Computed values

* V2Pt6B [Fm-3m, cubic]: SCAN (remark: doubtful: it includes the strain energy of another functional's geometry) heat of formation -0.47 eV per atom
* PtAuIn3 [P2/m, monoclinic]: GGA-PBEsol heat of formation -0.31 eV per atom